DFT-r2SCAN gives Li2Co2Rh2Ga5 (space group Cmcm) a formation energy per atom of -0.43 eV per atom.